Calculated properties

With PBEsol ΔSCF on HSE06 geometries, we obtain for an O atom (bonded to 2 Si at 1.64 Å with an angle of 123°; 5.8 Å from the defect's centre; 3.8 Å into the amorphous SiO2 from the other interface) at interstitial H (charge +1; 3.1 Å into the amorphous SiO2 from the interface) in a stack of nitrided SiO$_2$ on the (11$\bar{2}$0) face of 4H-SiC (remark: atoms' shifts narrowly missed their lab check; one small model of the interface) an oxygen 1s binding energy minus its average over the interior of the amorphous SiO$_2$ lacking the defect of 0.56 eV, an initial-state contribution to the O 1s core-level shift relative to the mean line position inside defect-free amorphous SiO$_2$ of 0.59 eV and a core-hole screening part of the oxygen 1s XPS peak shift from the mean position inside the defect-free amorphous SiO$_2$ layer of -0.03 eV.

With HSE06 ΔSCF on r2SCAN geometries, we obtain for the O atom (of those within 4 Å) whose 1s level changes most at an O vacancy holding one H (charge -1; with two electrons trapped on metals) in amorphous phase of In-Ga-Zn-O with 4:1:1 cation stoichiometry (remark: not checked against measurements; a learned potential made the glass; without the cell's charged background, about 0.2 eV higher per unit of positive charge; most sites may ionize in a larger cell; some sites aren't minima in HSE06; some sites include a lasting rearrangement of the glass; most sites are probably less stable than at charge +1) a mean O 1s core-level binding-energy shift over 23 sites (relative to the O mean in the defect-free film) of -0.37 eV, a lowest of 23 site-resolved oxygen 1s binding-energy shifts, with the oxygen mean in the defect-free film taken as zero of -1.02 eV, an O 1s core-level binding energy shift relative to the O average in the defect-free film (maximum over 23 sites) of 1.06 eV, a relative O 1s binding energy (O mean in the defect-free film set to zero), mean across the 3 sites with 2 In + 1 Zn coordination of -0.87 eV, a ΔE$_B$(O 1s) relative to the O average in the defect-free film (mean of the 6 sites coordinated to 3 In) of -0.76 eV and a relative O 1s binding energy (O mean in the defect-free film set to zero), mean across the 5 sites with 3 In + 1 Ga coordination of -0.03 eV.

Calculations on an O atom (bonded to 2 Ge of the surface) of reacted N2O (split into N2 (with no bond to the surface) and O (on Ge)) on Ge(100)-(2×1), with one OH and one H on each dimer, and every OH on the same side of the row (coverage 0.78 per nm²) with r2SCAN ΔSCF on r2SCAN+rVV10 geometries (remark: not checked against measurements; other products may be lower) yield an O 1s binding energy shift relative to O bonded to N in gas-phase N$_2$O of -6.93 eV, an O 1s binding-energy shift excluding final-state relaxation, relative to O bound to N in gaseous N$_2$O of -2.81 eV and a final-state term of ΔBE(O 1s) vs. gas-phase N$_2$O (reference O bonded to N) of -4.12 eV.

With r2SCAN ΔSCF, we obtain for an O atom (neighbours Ga at 1.87 Å (which has 4 O), Ga at 1.88 Å (4 O), Ga at 1.97 Å (4 O)) in In-Ga-O in the amorphous phase (In:Ga at. ratio 1:2) (defect-free quenched configuration #8) (remark: not checked against measurements; a learned potential made the glass) an O 1s core-level binding energy shift relative to the O average in the defect-free film of 1.00 eV.

Calculations on an O atom (bonded to 2 Ge at 1.74 to 1.75 Å with an angle of 135°; 2.6 Å from the defect's centre; 2.8 Å into the amorphous GeO2 from the interface) at an O vacancy (charge 0; 2.6 Å into the amorphous GeO2 from the interface) in a stack of GeO$_2$ on (001)-oriented Ge with PBEsol ΔSCF on HSE06 geometries (remark: atoms' shifts narrowly missed their lab check; one small model of the interface) yield an oxygen 1s binding energy minus its average over the interior of the amorphous GeO$_2$ lacking the defect of -0.18 eV, an initial-state contribution to the O 1s core-level shift relative to the mean line position inside defect-free amorphous GeO$_2$ of -0.06 eV and a core-hole screening part of the oxygen 1s XPS peak shift from the mean position inside the defect-free amorphous GeO$_2$ layer of -0.12 eV.

Calculations on an O atom (of a hydroxyl; neighbours Ga at 1.98 Å (which has 5 O), In at 2.11 Å (6 O), In at 2.22 Å (6 O); H at 1.004 and 2.26 Å; 1.0 Å from the defect) at two interstitial H from a split H2 (charge 0; as one H on metal and a hydroxyl; the metals nearest to either H are In at 1.7 Å, Ga at 2.5 Å, In at 2.7 Å, In at 2.8 Å and In at 3.0 Å) in In-Ga-O in the amorphous phase (In:Ga at. ratio 2:1) with HSE06 ΔSCF on r2SCAN geometries (remark: a learned potential made the glass) yield an O 1s core-level binding energy shift relative to the O average in the defect-free film of 1.86 eV.

With HSE06 ΔSCF, we obtain for an O atom (bonded to 2 Si at 1.61 Å with an angle of 140°; 3.8 Å from the defect's centre; 3.5 Å into the amorphous SiO2 from the interface) at a Si dangling bond (backed by three Si, a centre of the Pb family) with added F (charge 0; 0.3 Å into the Si0.75Ge0.25 from the interface) in a stack of film of SiO$_2$ on (110) Si$_{0.75}$Ge$_{0.25}$ fully strained to Si (remark: atoms' shifts narrowly missed their lab check; one small model of the interface) an oxygen 1s binding energy minus its average over the interior of the amorphous SiO$_2$ lacking the defect of -0.25 eV.

With PBEsol ΔSCF on r2SCAN+rVV10 geometries, we obtain for an O atom (bonded to H and C, and to In of the surface; donating an H bond to O) of intact adsorbed iPrOH on C-type (bixbyite) In$_2$O$_3$(111) without adsorbates (coverage 0.56 × 10¹⁴ cm⁻²) (remark: not checked against measurements) an O 1s core-level shift (CLS) vs. O bonded to H and C in gas-phase iPrOH of -0.65 eV.

With HSE06 ΔSCF on r2SCAN geometries, we obtain for an O atom (of a hydroxyl; neighbours In at 2.19 Å (which has 6 O), In at 2.22 Å (6 O), In at 2.25 Å (6 O); H at 1.012 Å; 1.01 Å from the defect) at interstitial H (charge +1; as a hydroxyl; nearest metals In at 2.6 Å, In at 2.7 Å, In at 2.8 Å, In at 2.9 Å and In at 3.0 Å) in In-Zn-O in the amorphous phase (In:Zn at. ratio 2:1) (remark: a learned potential made the glass; without the cell's charged background, about 0.2 eV higher per unit of positive charge) an O 1s core-level binding energy shift relative to the O average in the defect-free film of 1.23 eV.

Calculations on a pair made of an In atom occupying a Ga lattice site and an In atom occupying a Ga lattice site in beta-Ga$_2$O$_3$ (C2/m) (charge 0, on the Ga site with 6 O at 1.94 to 2.07 Å, atom: O with 2 Ga at 1.86 to 2.06 Å and 2 In at 2.16 to 2.20 Å, 2.2 Å from the defect) with PBEsol ΔSCF on r2SCAN geometries (remark: such values missed their lab check) yield an O 1s binding energy shift with respect to the corresponding site in the pristine bulk of -0.11 eV and a ΔE$_B$(O 1s) relative to the perfect-crystal O site average of 0.00 eV.

Calculations on an O atom (bonded to Mo, and to Zn of the surface; one of 2 alike) of intact adsorbed MoO2Cl2 on fluorinated hexagonal (wurtzite) ZnO(10$\bar{1}$0) with a surface F density of 11.9 nm⁻² (coverage 0.75 × 10¹⁴ cm⁻²) with PBEsol ΔSCF on r2SCAN+rVV10 geometries (remark: not checked against measurements; the surface is metastable, as it has a lower form; partly dissociated, with a bond stretched by over 18%; at best metastable, as a reacted form is lower; a bond of the surface opens) yield an O 1s binding energy shift relative to O bonded to Mo in gas-phase MoO$_2$Cl$_2$ of -1.00 eV.

Calculations on an O atom (in C10H28GeO2SbSi2; bonded to C and Ge; accepting an H bond from O; one of 2 alike) of the adsorbed product of the step O-Ge(OEt)3* + Sb(SiMe3)3 → O-Ge(OEt)2(Sb(SiMe3)2)* + SiMe3(OEt) (earlier: Ge(OEt)4 binds at O-H and loses OEt as EtOH) on (101) surface of α-cristobalite SiO$_2$ with a single-silanol density of 4.9 nm⁻² (coverage 0.61 × 10¹⁴ cm⁻²) with r2SCAN ΔSCF on r2SCAN+rVV10 geometries (remark: not checked against measurements; the product may have lower forms; less sure, as electrons probably drifted into a level that the hole pulls down) yield a core-level O 1s binding-energy shift (relative to O bonded to C and Ge in gaseous Ge(OEt)4) of 0.10 eV and a final-state (screening) part of the O 1s shift (relative to O bonded to C and Ge in gaseous Ge(OEt)4) of -0.93 eV.

Calculations on an O atom (neighbours Zn at 1.94 Å (which has 4 O), Zn at 1.94 Å (4 O), In at 2.14 Å (6 O); 3.61 Å from the defect) at an O vacancy (charge 0; the missing O was bonded to 1 In and 3 Zn; nearest metals In at 1.8 Å, Zn at 1.9 Å, Zn at 2.1 Å, Zn at 2.7 Å and Zn at 3.7 Å) in amorphous phase of In-Ga-Zn-O with 5:1:6 cation stoichiometry with HSE06 ΔSCF on r2SCAN geometries (remark: not checked against measurements; a learned potential made the glass) yield an O 1s core-level binding energy shift relative to the O average in the defect-free film of -0.23 eV.

With r2SCAN ΔSCF, we obtain for a pair made of a F atom occupying an O lattice site and a Zr atom occupying an Y lattice site in cubic Y$_2$O$_3$ (Ia$\bar{3}$) (charge 0, on the Y site with 6 O at 2.25 to 2.33 Å, atom: O with 1 Zr at 2.07 Å and 3 Y at 2.28 to 2.35 Å, 2.1 Å from the defect) (remark: such values missed their lab check) a binding-energy shift of the O 1s photoemission peak from its position in the defect-free material of 0.25 eV, an O 1s initial-state CLS vs. defect-free bulk of 0.36 eV and a screening contribution to the O 1s binding-energy shift with respect to the pristine crystal of -0.11 eV.

With r2SCAN ΔSCF, we obtain for an O atom (neighbours In at 2.08 Å (which has 5 O), In at 2.10 Å (6 O), In at 2.13 Å (5 O); 2.38 Å from the defect) at an O vacancy (charge +2; the missing O was bonded to 3 In and 1 Ga; nearest metals In at 2.1 Å, Ga at 2.2 Å, In at 2.3 Å, In at 2.6 Å and Ga at 3.4 Å) in In-Ga-O in the amorphous phase (In:Ga at. ratio 1:1) (remark: not checked against measurements; a learned potential made the glass; without the cell's charged background, about 0.2 eV higher per unit of positive charge) an O 1s core-level binding energy shift relative to the O average in the defect-free film of -0.10 eV.

Calculations on an O atom (bonded to 4 Hf at 2.02 to 2.80 Å; 6.0 Å from the defect's centre; 5.5 Å into the amorphous HfO2 from the interface) at an O vacancy (charge -2; 0.5 Å into the amorphous HfO2 from the interface) in a stack of a-HfO$_2$-coated a-Al$_2$O$_3$ with r2SCAN ΔSCF on HSE06 geometries (remark: atoms' shifts narrowly missed their lab check; one small model of the interface; includes a wider rearrangement of the stack) yield an oxygen 1s binding energy minus its average over the interior of the amorphous HfO$_2$ lacking the defect of -1.01 eV.

Calculations on an O atom (bonded to 3 Al at 1.73 to 1.94 Å; 1.9 Å from the defect's centre; 4.2 Å into the amorphous Al2O3 from the interface at the Ga face (0001) of Al0.25Ga0.75N) at an O vacancy (charge 0; 2.7 Å into the amorphous Al2O3 from the interface at the Ga face (0001) of Al0.25Ga0.75N) in a stack of Al$_2$O$_3$/Al$_{0.25}$Ga$_{0.75}$N(0001) with PBEsol ΔSCF on HSE06 geometries (remark: atoms' shifts narrowly missed their lab check; one small model of the interface; the glass has partly ordered; atoms move off their sites) yield an O 1s binding energy shift with respect to the same atom without the defect of 0.75 eV, an initial-state component of the O 1s CLS vs. the same atom in the defect-free cell of 0.87 eV and a contribution of final-state screening to the oxygen 1s XPS shift compared with the same atom without the defect of -0.12 eV.

With HSE06 ΔSCF on r2SCAN geometries, we obtain for an O atom (neighbours Ga at 1.90 Å (which has 4 O), Zn at 1.99 Å (4 O), Zn at 2.07 Å (4 O), Zn at 2.10 Å (4 O); 2.2 Å from the defect) at an O vacancy (charge +2; the missing O was bonded to 2 Ga and 1 Zn; nearest metals Ga at 2.0 Å, Zn at 2.5 Å, Zn at 3.1 Å, Ga at 3.2 Å and Zn at 3.4 Å) in amorphous phase of In-Ga-Zn-O with 1:3:6 cation stoichiometry (remark: not checked against measurements; a learned potential made the glass; includes a lasting rearrangement of the glass; without the cell's charged background, about 0.2 eV higher per unit of positive charge) an O 1s core-level binding energy shift relative to the O average in the defect-free film of 0.97 eV.

Calculations on an O atom (neighbours Ga at 1.89 Å (which has 5 O), Ga at 1.90 Å (4 O), Zn at 2.02 Å (4 O), Zn at 2.09 Å (4 O); 3.89 Å from the defect) at an O vacancy (charge +2; the missing O was bonded to 2 Ga and 2 Zn; nearest metals Ga at 2.1 Å, Ga at 2.3 Å, Zn at 2.4 Å, Zn at 2.7 Å and Ga at 3.6 Å) in Ga-Zn-O in the amorphous phase (Ga:Zn at. ratio 2:1) with HSE06 ΔSCF on r2SCAN geometries (remark: not checked against measurements; a learned potential made the glass; without the cell's charged background, about 0.2 eV higher per unit of positive charge) yield an O 1s core-level binding energy shift relative to the O average in the defect-free film of 0.12 eV.

Calculations on an O atom (bonded to H and O; accepting an H bond from O, donating an H bond to O) of intact adsorbed H2O2 on hydroxylated monoclinic HfO$_2$(001) surface (7.6 bridging OH/nm²) (coverage 0.95 × 10¹⁴ cm⁻²) with r2SCAN ΔSCF on r2SCAN+rVV10 geometries (remark: not checked against measurements; less sure, as electrons probably drifted into a level that the hole pulls down) yield a chemical shift ΔE$_b$ of the O 1s photoelectron line, referred to O attached to H and a second O in gas-phase H$_2$O$_2$ of -2.43 eV and a final-state (screening) part of the O 1s shift relative to O bonded to H and O in gaseous H$_2$O$_2$ of -2.82 eV.

Calculations on an O atom (of a hydroxyl; neighbours Zn at 2.00 Å (which has 4 O), In at 2.14 Å (5 O), In at 2.15 Å (5 O); H at 0.980 Å; 0.98 Å from the defect) at an O vacancy with two H 3.6 and 3.9 Å away (charge +2; as one H on metal and a hydroxyl; the missing O was bonded to 1 In and 3 Zn; the metals nearest to the vacant site are Zn at 1.7 Å, Zn at 2.2 Å, Zn at 2.2 Å, In at 2.5 Å and Zn at 3.0 Å) in amorphous phase of In-Ga-Zn-O with 2:1:3 cation stoichiometry with r2SCAN ΔSCF (remark: a learned potential made the glass; without the cell's charged background, about 0.2 eV higher per unit of positive charge) yield an O 1s core-level binding energy shift relative to the O average in the defect-free film of 1.99 eV.

Calculations on an O atom (of a hydroxyl; neighbours In at 2.18 Å (which has 6 O), In at 2.19 Å (6 O); H at 0.970 Å; 0.97 Å from the defect) at interstitial H (charge +1; as a hydroxyl; nearest metals In at 2.7 Å, In at 2.8 Å, Zn at 2.9 Å, Zn at 2.9 Å and Ga at 3.1 Å) in amorphous phase of In-Ga-Zn-O with 1:1:2 cation stoichiometry with LAK ΔSCF on r2SCAN geometries (remark: a learned potential made the glass; without the cell's charged background, about 0.2 eV higher per unit of positive charge) yield an O 1s core-level binding energy shift relative to the O average in the defect-free film of 1.14 eV.

Calculations on an O atom (bonded to C, and to La of the surface; accepting an H bond from O) of intact adsorbed hexafluoroacetylacetone (enol) on pristine hexagonal La$_2$O$_3$(0001) (coverage 0.83 × 10¹⁴ cm⁻²) with PBEsol ΔSCF on r2SCAN+rVV10 geometries (remark: not checked against measurements; a little less sure, as it converged slowly) yield an O 1s binding energy shift with respect to O bonded to C in Hhfac vapor of -2.95 eV.

With PBEsol ΔSCF on r2SCAN geometries, we obtain for an O atom (bonded to 2 Si at 1.62 Å and 1 La at 2.91 Å; bonded to the added La; 3.8 Å into the amorphous SiO2 from the electrode's outer plane) at La on Mo's site (1.6 Å into the amorphous SiO2 from the electrode's outer plane) in a stack of Mo(110)/a-SiO$_2$/Mo(110) (+1.8 O/nm²) (remark: atoms' shifts narrowly missed their lab check; one small model of the interface; the stack has a lower, rebuilt form; includes a wider rearrangement of the stack; atoms move off their sites) an O 1s binding energy shift with respect to the same atom without the defect of 0.60 eV, an initial-state component of the O 1s CLS vs. the same atom in the defect-free cell of 0.93 eV and a contribution of final-state screening to the oxygen 1s XPS shift compared with the same atom without the defect of -0.33 eV.

With PBEsol ΔSCF on HSE06 geometries, we obtain for an O atom (bonded to 1 H at 0.97 Å, 1 Si at 1.70 Å and 1 Zr at 2.22 Å; bonded to the added H; 2.3 Å into the amorphous SiO2 from the SiO2/Hf0.5Zr0.5O2 interface nearest the channel's lower face) at interstitial H (charge +1; 2.8 Å into the amorphous SiO2 from the SiO2/Hf0.5Zr0.5O2 interface nearest the channel's lower face) in a stack of Hf0.5Zr0.5O2/SiO2 on Si(001) (remark: atoms' shifts narrowly missed their lab check; one small model of the interface; a final state kept from drawing electrons into an empty level) a ΔBE of O 1s (reference: mean line inside the a-SiO$_2$ on top of the channel, defect absent) of 1.29 eV, an initial-state part of the O 1s shift relative to the mean line inside the amorphous SiO$_2$ on the channel's upper face without the defect of 1.34 eV and an O 1s shift, final-state (screening) part, relative to the mean line inside the defect-free amorphous SiO$_2$ on the upper face of the channel of -0.05 eV.

With RPBE ΔSCF on r2SCAN+rVV10 geometries, we obtain for an O atom (in C3NiO3; bonded to C; O-C 1.13 Å) of the adsorbed product of the step Ni(CO)4 → Ni(CO)3* + CO* on clean Pt(111) (coverage 0.94 × 10¹⁴ cm⁻²) (remark: not checked against measurements; the program warned about the relaxation's electronic state; the product may have lower forms; a charge-transfer final state, so the main line may lie higher) a BE(O 1s) + Φ(adsorbate-free surface) − BE(O 1s, O bonded to C in Ni(CO)$_4$ gas) of -1.91 eV.

With r2SCAN ΔSCF, we obtain for an O atom (of a hydroxyl; neighbours In at 2.12 Å (which has 6 O), In at 2.12 Å (6 O); H at 0.966 Å; 0.97 Å from the defect) at interstitial H (charge +1; as a hydroxyl; nearest metals In at 2.5 Å, In at 2.5 Å, Ga at 2.5 Å, Ga at 2.5 Å and In at 2.9 Å) in amorphous phase of In-Ga-Zn-O with 2:1:1 cation stoichiometry (remark: a learned potential made the glass; without the cell's charged background, about 0.2 eV higher per unit of positive charge) an O 1s core-level binding energy shift relative to the O average in the defect-free film of 1.69 eV.

Calculations on an O atom (bonded to 3 Ga at 1.87 to 1.99 Å; 2.9 Å from the defect's centre; 3.1 Å into the β-Ga2O3 from the interface) at an O vacancy (charge +2; 3.1 Å into the β-Ga2O3 from the interface) in a stack of amorphous Al2O3 on β-Ga2O3(-201) with HSE06 ΔSCF (remark: atoms' shifts narrowly missed their lab check; one small model of the interface; the glass has partly ordered) yield an O 1s binding energy shift with respect to the same atom without the defect of 0.97 eV.

Calculations on an O atom (neighbours Ga at 1.85 Å (which has 4 O), Zn at 1.89 Å (4 O), Zn at 1.98 Å (4 O), Ga at 2.17 Å (5 O); 2.5 Å from the defect) at interstitial H (charge -1; as H on metal; nearest metals Ga at 1.6 Å, Zn at 2.2 Å, Ga at 2.5 Å, Zn at 2.9 Å and Zn at 3.0 Å) in amorphous Ga-Zn oxide (Ga:Zn = 1:1) with r2SCAN ΔSCF (remark: not checked against measurements; a learned potential made the glass; usually not the lowest form at this charge; without the cell's charged background, about 0.2 eV higher per unit of positive charge) yield an O 1s core-level binding energy shift relative to the O average in the defect-free film of 0.46 eV.

With PBEsol ΔSCF on r2SCAN geometries, we obtain for a Cd atom occupying a Ge lattice site in rutile GeO$_2$ (P4$_2$/mnm) (charge -2, atom: O with 2 Ge at 1.79 to 1.80 Å and 1 Cd at 2.14 Å, 2.1 Å from the defect) (remark: such values missed their lab check) a binding-energy shift of the O 1s photoemission peak from its position in the defect-free material of -1.60 eV.

With PBEsol ΔSCF on HSE06 geometries, we obtain for an O atom (bonded to 1 Al at 1.86 Å and 2 Zr at 2.09 to 2.14 Å; 0.3 Å from the defect's centre; 0.1 Å into the amorphous ZrO2 from the interface) at an O vacancy (charge +2; 0.1 Å into the amorphous Al2O3 from the interface) in a stack of amorphous ZrO2 on amorphous Al2O3 (remark: atoms' shifts narrowly missed their lab check; one small model of the interface; includes a wider rearrangement of the stack; atoms move off their sites; the defect has rebonded away from its first site) an O 1s binding energy shift with respect to the same atom without the defect of 1.39 eV, an initial-state component of the O 1s CLS vs. the same atom in the defect-free cell of 1.02 eV and a contribution of final-state screening to the oxygen 1s XPS shift compared with the same atom without the defect of 0.37 eV.

With r2SCAN ΔSCF, we obtain for an O atom (neighbours Zn at 1.88 Å (which has 4 O), In at 2.02 Å (5 O), In at 2.08 Å (6 O); 3.49 Å from the defect) at an O vacancy (charge +2; the missing O was bonded to 4 In; nearest metals In at 2.3 Å, In at 2.7 Å, In at 2.7 Å, In at 2.9 Å and In at 3.5 Å) in In-Zn-O in the amorphous phase (In:Zn at. ratio 5:1) (remark: not checked against measurements; a learned potential made the glass; includes a lasting rearrangement of the glass; without the cell's charged background, about 0.2 eV higher per unit of positive charge) an O 1s core-level binding energy shift relative to the O average in the defect-free film of -0.06 eV.